compound & space group & system & theory & remark & result \\
\hline
BHF⁻ formation by electron attachment to gas-phase BHFCl with loss of a neutral chlorine atom & - & - & ωB97M-V//ωB97X-D3(BJ) & not checked against measurements & thermochemical threshold at 0 K 5.00 eV \\
AlH2Cp adsorbed on Al-terminated Al3Ti(110) & - & - & optB88-vdW//rev-vdW-DF2 & the same calculation in rev-vdW-DF2 missed its lab check on binding energies & ΔG_ads (harmonic approximation, 200 °C, 10 Pa) -0.80 eV; ΔG_ads (harmonic approximation, 300 °C, 10 Pa) -0.51 eV; ΔG_ads (harmonic approximation, 400 °C, 10 Pa) -0.24 eV \\
gaseous SnMe(vinyl) & - & name: methyl(vinyl)tin & binary-encounter-Bethe (BEB) theory on Hartree-Fock orbitals with an ωB97M-V threshold & not checked against measurements & total electron-impact ionization cross section at 10 eV 0.657 Å²; total electron-impact ionization cross section at 12 eV 1.73 Å²; total electron-impact ionization cross section at 15 eV 3.30 Å²; total electron-impact ionization cross section at 20 eV 6.18 Å²; total electron-impact ionization cross section at 30 eV 9.86 Å²; total electron-impact ionization cross section at 50 eV 12.3 Å² \\
Rh4YB4 & P4_2/nmc & DFT-r2SCAN optimised crystal structure & r2SCAN with spin–orbit coupling & - & Sharvin conductance per unit area through the (001) plane 0.411 ×10¹⁵ S/m²; Sharvin conductance per unit area through the (100) plane 0.549 ×10¹⁵ S/m²; Sharvin conductance per unit area through the (110) plane 0.519 ×10¹⁵ S/m²; Sharvin conductance per unit area through the (101) plane 0.545 ×10¹⁵ S/m²; Sharvin conductance per unit area through the (111) plane 0.534 ×10¹⁵ S/m² \\
bare Si(100), with buckled dimers (p(2×2)) & - & Ta atom (in Cl4Ta; bonded to 4 Cl, and to Si of the surface) of reacted TaCl5 (split into Cl4Ta (on Si) and Cl (on Si)), coverage 0.85 per nm² & PBEsol ΔSCF on r2SCAN+rVV10 geometries & not checked against measurements; other products may be lower; less sure, as electrons probably drifted into a level that the hole pulls down; less sure for a transition metal in a compound & ΔBE(Ta 4f7/2) vs. gas-phase TaCl5 (reference Ta bonded to 5 Cl) -3.59 eV \\
clean Si(001)-(2×1) surface & - & reaction SnH4(g) → SnH3* + H* (dissociative adsorption) at neighbouring atoms of two dimers in one row (bare Ge and bare Ge), in-plane supercell area 2.36 nm² & r2SCAN+rVV10 & a state with two lone dangling bonds may have a lower, spin-polarized form & zero-point energy correction to the reaction energy from the separated reactants to the product 0.06 eV \\
IrMg3 & P6_3/mmc & DFT-r2SCAN optimised crystal structure & LAK & - & ⟨v_F⟩ 7.65 ×10⁵ m/s \\
reactant complex (RC) for the ligand-exchange reaction WCl5 + SiH(CH3)3 → WHCl4 + SiCl(CH3)3 in the gas phase & - & doublet spin state & PBE0-D3(BJ)//ωB97X-D3(BJ) & not checked against measurements; strong spin-orbit coupling is left out & H − H(separated reactants) at 298 K -48.7 kJ mol⁻¹ \\
GaN(10-10) passivated with NH2 on Ga and H on N, one on each top-layer atom & - & reaction N-H* + N-GaMe2* → (N)2GaMe* + CH4 (later ligand exchange; following N-H* + GaMe3 → N-GaMe2* + CH4; the grafted Ga is bonded to one N and one NH2 of the surface), in-plane supercell area 0.99 nm² & HSE06-D3(BJ)//r2SCAN+rVV10 & r2SCAN+rVV10 missed its lab check on barriers; a lower path may exist; other bonds change too & E_a,rev (from adsorbed products) 1.25 eV \\
gas-phase dissociative electron attachment e⁻ + Si(OMe)3(OEt) → Si(OMe)3⁻ + OEt & - & - & ωB97M-V//ωB97X-D3(BJ) & not checked against measurements; a structure keeps a stray imaginary mode & thermochemical threshold at 0 K 3.81 eV \\
Pd2MgCa2 & Immm & - & r2SCAN with spin–orbit coupling + Boltzmann transport & the same calculation in r2SCAN missed its lab check & electron-phonon resistivity at 373 K along [100] 7.85 μΩ cm; b-axis phonon-limited resistivity at 373 K 9.36 μΩ cm; ρ_c(373 K), phonon-limited 11.4 μΩ cm; direction-averaged phonon-limited resistivity at 373 K 9.32 μΩ cm \\
pristine W(110) & - & F atom (bonded to 2 W of the surface) of reacted NF3 (split into N (on W) and 3 × F (on W)), adsorbate coverage of 0.88 per nm² & r2SCAN ΔSCF on r2SCAN+rVV10 geometries & its lab check passed, but had no case like this; other products may be lower & F 1s core-level binding energy relative to E_F (calibrated against one experimental peak) 684.29 eV \\
gas-phase dissociative ionization e⁻ + PtMe → Pt + CH3⁺ + 2 e⁻ & - & - & B2GP-PLYP-D3(BJ)//ωB97X-D3(BJ) & not checked against measurements; a ground state's spin is unsure & thermochemical threshold at 0 K 12.76 eV \\
the gas-phase dissociative ionization e⁻ + Si(SiH3)F2 → Si(SiH3)F⁺ + F + 2 e⁻ & - & - & ωB97M-V//ωB97X-D3(BJ) & not checked against measurements & thermochemical threshold at 0 K 13.46 eV \\
ZrF4 (β polymorph), (100) surface & - & reaction Zr* + 4 F* + 2 CH4(g) → Zr vacancy + ZrF2(CH3)2(g) + 2 HF(g) at a top Zr atom (originally bonded to 6 F), 1.54 nm² slab cell & r2SCAN+rVV10 & this method missed its lab check on which materials etch & ΔE_rxn per atom removed (overall reaction) 8.32 eV \\
gas-phase reaction Zr2F8 → 2 ZrF4 & - & - & rev-vdW-DF2//PBE0-D3(BJ) & not checked against measurements & ΔH_diss at 298 K 73.9 kJ mol⁻¹ \\
chlorine transfer from adsorbed CH3Cl to the N-terminated ε-TaN(10-11) surface to form adsorbed CH3 & - & - & harmonic transition-state theory on r2SCAN+rVV10//rev-vdW-DF2 & the same calculation in rev-vdW-DF2 missed its lab check on barriers & log10 of the rate constant of the forward reaction in s⁻¹ at 200 °C 13.0; log10 of the rate constant of the forward reaction in s⁻¹ at 300 °C 13.1; log10 of the rate constant of the forward reaction in s⁻¹ at 400 °C 13.1; log₁₀(k_−1/s⁻¹), reverse step, per site with θ = 1 for each reacting adsorbate, T = 300 °C -11.6; log10 of the fraction of gas-phase collisions with the surface that lead to reaction at 300 °C 0.0 \\
zinc-blende GaAs & F-43m & Ni_Ga, defect density 1e20 cm-3, -1 charge state, 2 unpaired spins, electron-phonon scattering not included & PBEsol (partly with r2SCAN force constants) + T-matrix and Boltzmann transport & the same calculation in r2SCAN missed its lab check on dopants that give free carriers; leaves out scattering by the defect's spin or reorientation; from a small supercell, whose images affect the defect strongly; sensitive to a small gap between the defect's levels & lattice thermal conductivity at room temperature with defect scattering from the mass difference only 35.6 W m⁻¹ K⁻¹ \\
amorphous multicomponent oxide with In, Ga and Zn cations in a mole ratio of 1:2:1 & - & O atom (bonded to 1 In and 3 Ga at 1.87 to 2.18 Å), defect-free quenched configuration #2 & r2SCAN with semicore states & such values missed their lab check; a learned potential made the glass & ¹⁷O NMR quadrupolar coupling parameter C_Q -3.21 MHz \\
Ir & Fm-3m & Cd_Ir & r2SCAN + defect scattering theory & - & residual resistivity per atomic percent in the dilute limit 3.99 μΩ cm per at.% \\
a-SiO2 with a free-OH surface coverage of 1.4 groups/nm² & - & etch step (*O)3SiF + H2O(g) → (*O)2SiF(OH) + *OH (H2O breaking the Si-O back bond), reacting Si: initial d(Si-F) = 1.58 Å, d(Si-O) = 1.62, 1.64, 1.66 Å, 1.66 Å bond broken, 1.45 nm² supercell & rev-vdW-DF2//r2SCAN+rVV10 & not checked against measurements; one patch of a glass that a learned potential made; one site of one small amorphous model; the surface is metastable, as it has a lower form & adsorption energy E_ads before reaction (negative = exothermic) -0.69 eV; reaction energy from separated reactants to product -1.46 eV; energy change on forming the product from the separated reactants at the most favourable site identified -1.49 eV \\
MgO & Fm-3m & Nb_Mg & DD-RSH-CAM & - & shortest Nb–O separation, defect charge +3 1.97 Å; Nb displacement from the ideal lattice site, charge state +3 0.00 Å; shortest Nb–O separation, defect charge +2 1.99 Å; Nb displacement from the ideal lattice site, charge state +2 0.00 Å; shortest Nb–O separation, defect charge +1 2.11 Å; Nb displacement from the ideal lattice site, charge state +1 0.01 Å \\
α-PbO2-type TiO2 supercell (16 formula units) containing 2 Lu on the Ti sublattice and 1 oxygen vacancy & - & lowest in energy of the arrangements tried, cell shape and volume relaxed, space group P1 & r2SCAN+rVV10 & not checked against measurements; the α-PbO2-type cell is partly reconstructed; the α-PbO2-type cell's phonons weren't tested & shortest cell length 4.617 Å; intermediate unit-cell dimension 4.978 Å; longest lattice parameter 5.496 Å; volume per formula unit 31.56 Å3; largest atomic shift from an ideal position 0.55 Å \\
Rh(acac)3 adsorbed on Si-precovered Rh(111) (10.2 Si/nm²) & - & 1.57 nm² cell, acac: acetylacetonate & r2SCAN+rVV10//rev-vdW-DF2 & the same calculation in rev-vdW-DF2 missed its lab check on clean surfaces; the slab's lower magnetic state isn't used & adsorption energy ΔE_ads (exothermic negative) -2.62 eV; ΔE_ads relative to the clean surface (positive = weaker adsorption) 0.65 eV \\